First-principles data

According to DFT (PBEsol), Hf2Nb2TaTi3C8 [P1] has a calculated band gap E_g of 0.00 eV. At the vdW-DF3-opt2 level, Sc3Zr2N4 [R-3m] shows an average DOS within approximately ±0.2 eV of the Fermi level of 0.334 states/eV per atom.